First-principles data

When Ca$_3$TlI$_8$ (R$\bar{3}$m, #166) is calculated with r2SCAN+rVV10, the N(E$_F$) with SOC is 0.35 per eV per atom.

We ran r²SCAN on In$_3$Sr$_2$Ge (Pmm2, #25) and found that its CIELAB lightness L* is 76, its a* is -3, its b* coordinate in CIELAB colour space is 4 and its CIELAB chroma C* is 5.

We ran r²SCAN on TiScP (Pnma, #62) and found that its main component V$_{zz}$ of the EFG tensor at Sc is -1.23 ×10²¹ V/m², its η of the EFG at Sc is 0.54, its magnitude of the Sc quadrupole coupling constant is 6.54 MHz, its highest Sc NQR frequency is 1.36 MHz, its main component V$_{zz}$ of the EFG tensor at Ti is 1.06 ×10²¹ V/m² and its η of the EFG at Ti is 0.60.

When Al$_3$ZnAg$_4$ (I4/mmm, #139) is calculated with r²SCAN, the density of states at the Fermi level is 0.29 per eV per atom.

We ran GW (G0W0@HSE06) on Al6C3N2 (R-3m) and found that its calculated direct gap E$_g$^dir is 1.89 eV, its Z$_{VBM}$ is 0.80 and its Z factor at the conduction band edge is 0.82.

When Zn$_4$RuSc$_2$ (P4/nmm, #129) is calculated with r²SCAN, the reflection dip wavelength λ$_{dip}$ is 400 nm and the dip reflectance is 52 %.

When Ga$_4$ZnAg$_3$Sr$_2$ (P$\bar{4}$m2, #115) is calculated with r²SCAN, the 400–700 nm absorption cross section per volume of a sphere in water in the small-particle limit is 29 μm²/μm³ and the 700–1350 nm absorption cross section per volume of a sphere in water in the small-particle limit is 4.2 μm²/μm³.

When Zn$_3$AuLa$_4$ (P4/mmm, #123) is calculated with r²SCAN, the plasma energy is 3.84 eV, the root-mean-square Fermi velocity is 4.17 ×10⁵ m/s, the interconnect figure of merit ρλ is 17.3 ×10⁻¹⁶ Ω m², the minimum plasma frequency is 2.82 eV, the Drude plasma energy (maximum over directions) is 4.26 eV and the best-axis ρλ is 14.5 ×10⁻¹⁶ Ω m².

We ran r²SCAN on Au$_6$HfSc (Pmm2, #25) and found that its average interband ε₂ between 800 and 2500 nm is 33.

When Rh$_5$Zr$_4$Y (P4/mmm, #123) is calculated with r²SCAN, the plasma energy is 4.70 eV, the root-mean-square Fermi velocity is 4.57 ×10⁵ m/s, the interconnect figure of merit ρλ is 10.7 ×10⁻¹⁶ Ω m², the minimum plasma frequency is 2.77 eV, the Drude plasma energy (maximum over directions) is 5.41 eV and the best-axis ρλ is 8.25 ×10⁻¹⁶ Ω m².

When CrInCs$_2$F$_6$ (Fm$\bar{3}$m, #225) is calculated with r2SCAN+U, the density of states effective mass for electrons is 20 m_e, the effective density of states for electrons at room temperature is 2.2e+21 cm^-3, the energy of the next same-spin conduction band above the lowest conduction band is 0.00 eV, the valence-band hole effective mass is 1.3 m_e, the hole DOS effective mass is 3.0 m_e and the effective density of states in the valence band at room temperature is 1.3e+20 cm^-3.

When Bi$_2$Rh$_2$NbSc (Pmn2$_1$, #31) is calculated with r²SCAN, the VB1–VB2 splitting is 0.18 eV.